First-principles data

formula  system  method  remark  result
amorphous Ta2O5  one Ne atom, at one cell's bottleneck, in a ring of 5 Ta and 5 O atoms, centred 1.49 Å from the nearest atom of the undisturbed glass, closest contact Ne to O 2.24 Å, at the transition state  r2SCAN+rVV10  a learned potential made the glass; bonds of the glass change; the barrier is only a lower bound for its path; the top is approximate, as no saddle converged  harmonic wavenumber of the guest with the glass held still (highest mode) 370 cm-1; harmonic wavenumber of the guest with the glass held still (2nd highest mode) 280 cm-1
wz-GaN:Ca,Ti with 16.7% Ca and 16.7% Ti as percentages of all cation sites  (0001) film, 0% biaxial strain, Ga₃₂Ca₈Ti₈N₄₈ SQS cell, homogeneous polarization switching via the h-BN-like structure  LDA  the same calculation in r2SCAN+rVV10 missed its lab check; real films switch at far lower fields  intrinsic coercive field from the path's steepest slope (forward) 28.4 MV/cm; intrinsic coercive field from the path's steepest slope (backward) 27.5 MV/cm
bare Ta(110)  As atom (bonded to 4 Ta of the surface) of reacted AsH3 (split into As (on Ta) and 3 × H (on Ta)), coverage 0.81 per nm²  PBEsol ΔSCF on r2SCAN+rVV10 geometries  its lab check passed, but had no case like this; its calibration, in a metal, may not carry over; other products may be lower  core-level As 3d5/2 binding energy (from the Fermi level, calibrated to one measured line) 39.89 eV
a-InGaO (In:Ga = 1:5)  O atom (neighbours Ga at 1.78 Å (which has 4 O), Ga at 1.79 Å (4 O)), quenched, defect-free, sample ID 6, 1 eV broadening applied, energy calibrant: measured ZnO peak  r2SCAN with half a core hole  not checked against measurements; a learned potential made the glass  peak cross-section of the O K-edge absorption (1st of 3 peaks) 0.99 Mb; peak cross-section of the O K-edge absorption (2nd of 3 peaks) 1.08 Mb; peak cross-section of the O K-edge absorption (3rd of 3 peaks) 0.58 Mb